Computed values

r2SCAN+rVV10 run on Y4SnBiSe2 (P2/m) finished: absorption cross section per particle volume (C_abs/V) for a small sphere immersed in water, 400 to 700 nm = 15 μm²/μm³, absorption cross section per particle volume (C_abs/V) for a small sphere immersed in water, 700 to 1350 nm = 7.9 μm²/μm³
r2SCAN run on Cu4Ge2Y (#65) finished: spectral width of the hyperbolic regime = 0.00 eV, average interband contribution to Im(ε) in the 800–2500 nm range = 26
r2SCAN run on Co12Nd2P7 (#174) (remark: 4f moments left out) finished: log-log slope of magnetic moment versus volume = 1.02, K = 190 GPa
r2SCAN+rVV10 run on Bi2GaLa (#191) finished: unscreened plasma energy of the conduction electrons = 3.44 eV, smallest eigenvalue of the unscreened plasma frequency tensor = 2.66 eV, lowest-energy plasmon = 13.92 eV, LSPR quality factor −ε′/ε″ (λ = 633 nm) = 0.12, percentage of solar radiation absorbed by an opaque slab = 40 %, visible light transmittance of a 10 nm film = 29 %
r2SCAN run on AgNb2 (#69) finished: smallest silver–silver separation d_min = 2.78 angstrom, smallest niobium–niobium separation d_min = 2.78 angstrom
r2SCAN+rVV10 run on C10H8Cl4O6Pb (C2/c) finished: shortest H–O bond length = 0.98 angstrom, shortest H–C bond length = 1.09 angstrom, shortest C–O bond length = 1.25 angstrom, smallest carbon–carbon separation d_min = 1.39 angstrom, shortest C–Cl bond length = 1.72 angstrom, shortest Pb–O bond length = 2.57 angstrom
HSE06 run on Rb3IrF6 (C2/m) finished: computed electronic band gap = 4.6 eV
r2SCAN run on Hf4N8Sc3 (#12) finished: second-order elastic constant C11 = 468 GPa, second-order elastic constant C12 = 108 GPa, second-order elastic constant C13 = 108 GPa, second-order elastic constant C22 = 446 GPa, second-order elastic constant C23 = 107 GPa, second-order elastic constant C33 = 427 GPa
r2SCAN run on Cu4Si2Y (#65) finished: average QTAIM charge of Y = 1.71 e, average QTAIM charge of Cu = -0.23 e, average QTAIM charge of Si = -0.41 e
r2SCAN+rVV10 run on C13H15CuN3O5 (#7) finished: energy above the hull (EAH) = 196 meV atom⁻¹, atomization energy per atom = 4.87 eV/atom, mass density = 1.70 g/cm3
r2SCAN run on InLa2Rh3 (#166) finished: La 5d electron count per atom (filled states) = 2.1, La 5d-band center vs. EF (occupied states) = -2.55 eV, La 4f electron count per atom (filled states) = 0.2, La 4f-band center vs. EF (occupied states) = -1.90 eV, Rh 4d electron count per atom (filled states) = 8.4, Rh 4d-band center vs. EF (occupied states) = -2.27 eV
r2SCAN+rVV10 run on AtCl4Tl (#70) finished: electron effective mass me* along the c direction = 0.46 m₀, effective mass of electrons along the crystallographic a axis = 1.2 m₀, electron effective mass along b = 4.1 m₀